1. Sr2BiCl2 (I4/mmm): SevenNet-0 (machine-learned potential) elastic constant C44 8.60 GPa, Poisson's ratio (Voigt–Reuss–Hill average) 0.361, speed of sound (longitudinal, polycrystalline) 3.169 km/s, S-wave velocity of the polycrystalline material 1.476 km/s, θD^el 154.0 K